Calculated properties

AgRbS [No. 194]; GAM; CBM effective mass 0.14 m_0
La2Mg3Sr [No. 123]; MACE-MPA-0 (machine-learned potential) (remark: without LO-TO splitting); highest-frequency Γ mode without LO–TO splitting 194 cm-1